Simulation summary

r²SCAN+rVV10 gives NbAgCs₂Se₄ (Fddd, #70) a me* along a of 1.9 mₑ, an electron effective mass along the b axis of 4.2 mₑ and an electron effective mass me* along the c direction of 6.3 mₑ.

r2SCAN predicts that Zn2Ti3O8 (P63mc) has an ab-plane effective electron mass of 1.9 mₑ.

r2SCAN gives Rb₃ErP₂O₈ (P3̄m1, #164) an ab-plane effective electron mass of 0.46 mₑ and an electron effective mass me* along the c direction of 0.48 mₑ.

r²SCAN+rVV10 gives Li₂RbTeI (I4mm, #107) an ab-plane effective electron mass of 0.33 mₑ and an electron effective mass me* along the c direction of 0.43 mₑ.

r²SCAN+rVV10 gives Ga₂Te₂Se (Cc, #9) an electron effective mass along the b axis of 0.20 mₑ, a me* along a of 0.22 mₑ and an electron effective mass perpendicular to the ab plane of 1.4 mₑ.

r²SCAN+rVV10 predicts that C₁₀H₈N₄I₄ (P1̄, #2) has an effective electron mass at 2° to the a direction of 1.2 mₑ and an electron effective mass me* (7° off the b-axis) of 35 mₑ.

r2SCAN gives Ti₃MgLa₂Ba₂O₁₂ (R3̄m, #166) an ab-plane effective electron mass of 1.2 mₑ and an electron effective mass me* along the c direction of 1.6 mₑ.

r²SCAN+rVV10 predicts that C16H10BrNO4 (P-1) has an effective electron mass at 8° to the a direction of 7.2 mₑ and an effective mass of electrons in the [111] direction of 20 mₑ.